First-principles data

| Compound | Space group | System | Functional | Remark | Result | measured |
|---|---|---|---|---|---|---|
| BaScAuTe3 | P21/m | (010) surface, 13.0 Å film | r2SCAN | - | surface energy 0.43 J/m² | - |
| orthorhombic Ni$_{5}$Si | Cmmm, No. 65 | (0 1 0) surface, 20.4 Å thick | PBEsol | - | surface energy 2.64 J/m² | - |
| rhombohedral Sc$_{3}$Pd$_{4}$Ag | R$\bar{3}$m, No. 166 | lanthanum-on-scandium substitution (8-fold site), 1/12 substitution | MS1 | - | density of states within about 0.4 eV of the Fermi level 0.547 states/eV per atom | - |
| trigonal SrCa$_{2}$N$_{2}$ | P$\bar{3}$m1, No. 164 | (11$\bar{2}$0) surface, 5.9 Å thick | PET-OMat-S (machine-learned potential) | - | surface energy 1.00 J/m² | - |
| orthorhombic CaTi$_{2}$O$_{4}$ | Cmcm, No. 63 | chlorine-on-oxygen substitution (next to 2 Ca and 3 Ti), 1/24 substitution | r2SCAN | - | lattice constant a 3.106 Å; lattice constant b 9.785 Å; lattice constant c 10.14 Å; mean distance from the doped site to its 5 nearest neighbours 2.465 Å; change in volume per atom 3.018 % | - |
| tetragonal Hf$_{3}$Te$_{2}$ | I4/mmm, No. 139 | - | r2SCAN+rVV10 | - | density of states within about 0.4 eV of the Fermi level 0.519 states/eV per atom | - |
| monoclinic GaAlBSb$_{3}$ | Cm, No. 8 | - | r2SCAN+D3(BJ) | - | formation energy 0.08 eV per atom | - |
| rhombohedral ScIn$_{3}$GaN$_{5}$ | R3m, No. 160 | (11$\bar{2}$0) surface, 3.4 Å thick | AM05 | - | theoretical band gap 1.53 eV | - |
| rhombohedral Zr$_{2}$V$_{3}$Mn | R$\bar{3}$m, No. 166 | titanium-on-zirconium substitution, 1/8 substitution | PBEsol | - | density of states within about 0.4 eV of the Fermi level 1.132 states/eV per atom | - |
| trigonal TiNbNi$_{2}$Zn$_{2}$ | P$\bar{3}$m1, No. 164 | (11$\bar{2}$0) surface, 8.5 Å thick | PBEsol | - | work function 4.82 eV | - |
| RuRh2Ga3 | P-3m1 | - | PBEsol | - | volume 13.3 Å³ per atom | - |
| monoclinic In$_{2}$STe$_{2}$ | Cm, No. 8 | neutral indium vacancy, vs. pure elements, 35 atoms/cell | PBEsol | doubtful: the cell, or its vacuum, may be too small for this result | formation energy 2.72 eV | - |
| hexagonal WSi2 | P6222 | - | r2SCAN | - | bulk modulus 238 GPa | WSi2 (I4/mmm): bulk modulus = 222 GPa |
| triclinic Sn$_{6}$Sb$_{2}$TeSe$_{3}$ | P$\bar{1}$, No. 2 | sulfur-on-selenium substitution (site 2 of 2), 1/9 substitution | HSE06 | doubtful: the cells may differ in a second way, such as a distortion that only some of them made, so their differences needn't come from the stated change | substitution energy -0.07 eV | - |
| tetragonal Ba$_{2}$SnBi$_{2}$ | P4/mbm, No. 127 | neutral barium vacancy, simulation box of 30 atoms | PBEsol | - | density of states within about 0.4 eV of the Fermi level 0.478 states/eV per atom | - |
| triclinic Ba$_{2}$Ag$_{4}$Sn$_{2}$SeS$_{5}$Te$_{2}$ | P1, No. 1 | - | SevenNet-l3i5+D3(BJ) (machine-learned potential) | - | volume 26.4 Å³ per atom | - |
| tetragonal GeS$_{2}$ | I$\bar{4}$2d, No. 122 | magnesium-on-germanium substitution, 1/10 substitution | r2SCAN | - | net spin moment of the cell 2 μB; largest spin moment on one atom 0.229 μB | - |
| tetragonal Fe$_{8}$N | I4/mmm, No. 139 | (1 0 1) surface, 16.5 Å thick | HSE06 | - | work function 4.52 eV | - |
| VNi$_{3}$ | - | (10$\bar{1}$0) surface slab, ca. 8 Å thick, outermost nickel exchanged for palladium | LDA | - | work function 5.26 eV | - |
| orthorhombic Ba$_{2}$MgAs$_{2}$ | Cmc2$_{1}$, No. 36 | (1 0 0) surface, 6.8 Å thick | HSE06 | - | electron affinity 2.89 eV | - |
| orthorhombic CdHg$_{2}$S$_{3}$ | Cmc2$_{1}$, No. 36 | - | r2SCAN | - | electron effective mass 0.05 electron masses | - |
| tetragonal Rb$_{2}$NiBr$_{4}$Cl$_{2}$ | I4/mmm, No. 139 | (1 0 1) surface, 11.6 Å thick | HSE06 | - | theoretical smallest direct gap 1.269 eV | - |
| Hf2Ge | I4/mcm | Si substituting for Ge, 1 in 8 | r2SCAN+rVV10 | - | density of states within about 0.4 eV of the Fermi level 0.385 states/eV per atom | - |
| ullmannite-type IrBiS | - | - | LDA | - | theoretical band gap 0.95 eV | - |
| monoclinic Hf$_{4}$ZrS$_{10}$ | C2/m, No. 12 | atomically thin sheet, 2-layer stack | r2SCAN-L | - | ionization energy 6.54 eV | - |
| tetragonal Ta$_{4}$WMo$_{5}$ | P4/mmm, No. 123 | (1 1 0) surface, 9.0 Å thick | WC | - | theoretical band gap 0.00 eV | - |
| tetragonal K$_{2}$MnCl$_{4}$Br$_{2}$ | I4/mmm, No. 139 | (1 0 1) surface, 17.0 Å thick | vdW-DF-C09 | - | magnetic moment 0.33 μB per atom | - |
| EuAgP | P63/mmc | neutral Eu vacancy, 24-atom cell | PBEsol | doubtful | density of states within about 0.4 eV of the Fermi level 2.399 states/eV per atom | - |
| cubic PdNiIn$_{2}$ | Fm$\bar{3}$m, No. 225 | (1 1 0) surface, 6.8 Å thick | PBEsol | - | surface energy 1.00 J/m² | - |
| ScInN2 | Pmc21 | Zr substituting for Sc, 1 in 8 | r2SCAN | doubtful | substitution energy 0.83 eV | - |
| Rb2ReCl6 | Fm-3m | (111) surface, 17.2 Å film | r2SCAN | not the ground state | surface energy 0.09 J/m² | - |
| tetragonal Cu$_{2}$InGaS$_{4}$ | I$\bar{4}$2m, No. 121 | silver-on-copper substitution, 1/8 substitution | PET-MAD-S 1.6 (machine-learned potential) | - | substitution energy 0.48 eV | - |